Simulation summary

Formula  Space group  Case  experimental value  Theory  Remark  Result
ZrVWC2  R3m  (11-20) surface, 4.6 Å film  -  DFT (PBEsol)  -  electronic density of states near the Fermi level (within about 0.2 eV) 0.546 states/eV per atom
Au  Im-3m  (001) surface, 8.3 Å film  Au (fcc, Fm-3m): mean surface energy 1.4 J/m²  PET-MAD-S 1.6 (machine-learned potential)  -  specific surface energy 1.23 J m⁻²
ordered In0.2Ga0.4Al0.4As  Cm, monoclinic  -  -  PET-MAD-S 1.6 (machine-learned potential)  -  wavenumber of the lowest-lying optical phonon at the Brillouin zone centre (negative if imaginary) 58.49 1/cm
SrCaGaTaO6  I-4, tetragonal  -  -  SevenNet-0 (machine-learned potential)  -  ΔEf -2.78 eV per atom
Sc4Al3N7  Immm, orthorhombic  point defect C_{N} (next to 6 Al), 14.3% C  -  DFT (PBEsol)  doubtful  net μ_spin per cell 0.250 μB; maximum site-projected spin moment 0.079 μB
CdGeN2  P3m1  -  -  PET-OMat-S (machine-learned potential)  -  polycrystalline shear modulus in the Voigt-Reuss-Hill approximation 45.85 GPa; VRH-averaged elastic modulus E 121.2 GPa; second-order elastic constant C11 157.8 GPa; second-order elastic constant C12 74.50 GPa; second-order elastic constant C13 77.45 GPa; second-order elastic constant C33 275.9 GPa
(1 0 0)-oriented AgAuTe surface  Cmcm, orthorhombic  4.4 Å film  -  PBEsol+D3(BJ)  -  CBM depth below vacuum 3.11 eV
calcium monotelluride  -  (110)-oriented slab, about 9 Å thick, with Cd for the outermost Ca  -  DFT (PBEsol)  -  mean nearest-neighbour distance 2.926 Å; vertical height h between the lowest and highest atoms 6.984 Å; nearest-neighbour distance from a substitution site to the rest of the slab 2.843 Å